First-principles data

| formula | case | functional | remark | adsorbed-product state energy with respect to the isolated reactants [eV] |
|---|---|---|---|---|
| a-HfO$_{2}$ with an OH site density of 6.7 sites/nm² | reaction [C5H9O2]* + HfCl4 → Cl* + [C5H9O2]HfCl3* at a full inhibitor layer of pivalic acid (bound by tBuCOOH + OH* → C5H9O2* + H2O; 3.3 per nm²), 1.19 nm² surface unit cell | rev-vdW-DF2//r2SCAN+rVV10 | not checked against measurements; one patch of a glass that a learned potential made | -0.98 |